| compound | case | method | remark | Arrhenius activation energy referenced to the adsorbed state at 250 °C [eV] | log10 of the surface reaction rate constant relative to the adsorbed state, k in s⁻¹, T = 250 °C | log10(k_rev/s⁻¹) at 250 °C | log10 of the site-normalised forward rate (s⁻¹) at 250 °C, reverse step neglected |
|---|---|---|---|---|---|---|---|
| amorphous SiO2 with 4.1 OH per nm² | reaction O-H* + Ru(C6H6)(chd) → O-Ru(C6H6)(chd·H)* (Ru(C6H6)(chd) = (benzene)(1,3-cyclohexadiene)ruthenium), 1.45 nm² cell, gas at 10 Pa | transition-state theory on rev-vdW-DF2//r²SCAN+rVV10 | this method missed its lab check on sticking probabilities; a lower path may exist; one patch of a glass that a learned potential made; the slab has a lower form | 0.61 | 6.7 | 5.3 | 0.9 |